Calculations on rock-salt VN with PW91 yield an electronic DOS in a window of about ±0.2 eV centered on the Fermi energy of 0.873 states/eV per atom and a mean Fermi speed of 4.252 10⁵ m/s.

With MACE-MPA-0 (machine-learned potential), we obtain for tetragonal strontium magnesium rhenium sulfide (Sr₂MgReS₆) [I4/m] (remark: doubtful: it relaxed to a cell whose proportions differ from the given one's by over 8%) an average volume per atom of 21.7 A^3/atom.

Calculations on ZrPtS4 [P2/m] (-1.5% biaxial strain in the (100) plane) with PBE+D3(BJ) yield a longest Pt–neighbour distance in the first coordination sphere of 2.446 angstrom and a relative change in the (100) interplanar spacing of 1.224 %.

With PBEsol, we obtain for monoclinic iron cobalt nickel boride (Fe₂CoNiB₄) [Pm] ((010) biaxial strain, ε = +2%) an average volume per atom of 7.8 A^3/atom.